DFT results

r2SCAN ΔSCF on r2SCAN+rVV10 geometries run on uncovered (111) face of copper, surface Cu atom (bonded to H and 9 Cu; level with the adsorbate-free surface's top heavy atom; one of 2 alike) beside the adsorbed product of the step GeH4 → GeH3* + H*, θ = 1.14 nm⁻² (remark: its lab check passed, but had no case like this; the product may have lower forms) finished: Cu 2p3/2 binding energy (referenced to the Fermi level, calibrated to one measured line) = 932.71 eV, Cu 2p3/2 binding energy shift relative to the substrate peak = -0.09 eV, ΔBE_initial(Cu 2p3/2) vs. substrate peak = -0.13 eV, final-state component of the Cu 2p3/2 CLS (referenced to the substrate line) = 0.04 eV